DFT results

diamond cubic silicon, N_Si-V_Si associate, Cs-symmetric defect, net charge 0 / r²SCAN / N–Si separation averaged over 3 neighbours of the defect's nitrogen atom (64-site supercell, single-k-point sampling): 1.841 Å / total spin magnetic moment: 1 Bohr magnetons